Calculated properties

- Re3Si (space group Fm-3m): revTPSS energy of formation 0.1 eV/atom; vs experimental value: Re3Si (phase not stated): formation enthalpy -12.6 kcal/mol (298 K)